Computed values

formula & space group & case & functional & remark & result & experiment \\
\hline
KLaTi2O6 & Amm2 & - & DFT-PBE & - & a 7.860 Å; cell parameter along the b axis 5.586 Å; length of lattice vector c 5.606 Å; crystallographic density Dx 4.989 g cm⁻³; average distance from each atom to its closest neighbor 2.066 Å & - \\
monoclinic VTa5C2N4 & Cm & - & DFT-PBE & - & mean V-site bond distance (CN = 3) 1.956 Å & - \\
MoWS4 & - & two-dimensional structure, uniaxial strain of +1% in the sheet plane, transverse to the shortest primitive vector & Stillinger-Weber (force field) & - & strain energy 0.954 meV/atom; in-plane uniaxial stress (+ tensile, − compressive) 1.080 N/m & - \\
wurtzite silicon carbide & - & (10-10) biaxial strain, ε = +1.6% & Tersoff (force field) & - & strain energy 8.604 meV/atom; average in-plane stress (tensile positive) 8.568 GPa & - \\
4H-zinc sulphide & - & initialized in form 1 of P63mc & DFT-r2SCAN & - & calculated direct band gap 2.757 eV & band gap 3.85 eV (4H) \\
TaNbCN & Pm & - & DFT-PBEsol & - & enthalpy of formation -0.41 eV/atom & - \\
monoclinic AlGa3O6 & Cm & - & DFT-PBE & - & minimum distance from Al to its nearest neighbors 1.791 Å; distance from Al to its farthest first-shell neighbor 1.824 Å & - \\
beta-silicon nitride & - & (0001) biaxial strain, ε = -1.2% & non-SCC DFTB (tight binding) & - & wavenumber of the lowest-lying optical phonon at the Brillouin zone centre (negative if imaginary) 121.1 cm^-1 & - \\
monoclinic AlIn2Sc2N5 & Cm & - & HSEsol & - & calculated bandgap 3.05 eV & - \\
tetragonal TiSiC2 & P-4m2 & - & DFT-PBE & - & hole effective mass mh* harmonically averaged over directions 1.238 m₀; Hill shear modulus 61.67 GPa; Hill-averaged Young's modulus 166.1 GPa; C11 345.7 GPa; C12 62.34 GPa & - \\
monoclinic Ta2AlLaO8 & C2 & - & DFT-PBE & - & average electron effective mass 0.94 m₀ & - \\
VFe2Al & Fm-3m & -4.5% uniaxial strain along [001], other dimensions held & WC & - & calculated bandgap 0.00 eV & - \\
orthorhombic disodium tellurate & Fddd & - & DFT-PBE & - & θD^el 274.6 K & - \\
Mg2HgZnO4 & P4mm & - & DFT-PBEsol & without LO-TO splitting & highest optical phonon frequency at Γ 556 cm^-1 & - \\
trigonal AlScN2 & P3m1 & at 5 GPa & DFT-PBEsol & - & calculated bandgap 3.32 eV & - \\
tetragonal Ti2PbCaO6 & P4mm & - & DFT (LDA) & - & average volume per atom 11.6 Å3/atom & - \\